With r²SCAN, we obtain for Co$_{5}$Mn$_{2}$Sb in I4$_{1}$/amd, No. 141 a largest atomic magnetic moment of 3.49 μB, a saturation magnetic polarisation J$_{s}$ of 1.81 T, an unsigned degree of spin polarisation at E$_{F}$ of 23 % and a min(E$_{non}$-FM) − E$_{FM}$ of 181 meV per magnetic atom.
With r²SCAN, we obtain for NiFeAs in P4/nmm, No. 129 a largest atomic magnetic moment of 2.83 μB, a saturation magnetic polarisation J$_{s}$ of 0.00 T, an unsigned degree of spin polarisation at E$_{F}$ of 0.0 % and a min(E$_{non}$-FM) − E$_{FM}$ of -106 meV per magnetic atom.
Calculations on FeLiS$_{2}$ in I-42d, No. 122 with r²SCAN+rVV10 yield a largest atomic magnetic moment of 3.42 μB, a saturation magnetic polarisation J$_{s}$ of 0.00 T and a min(E$_{non}$-FM) − E$_{FM}$ of -501.7 meV per magnetic atom.
With r²SCAN+U, we obtain for PdMnCs$_{2}$Cl$_{6}$ in P4/mmm, No. 123 a largest atomic magnetic moment of 4.46 μB, a saturation magnetic polarisation J$_{s}$ of 0.00 T, an unsigned degree of spin polarisation at E$_{F}$ of 0.0 % and a min(E$_{non}$-FM) − E$_{FM}$ of -32 meV per magnetic atom.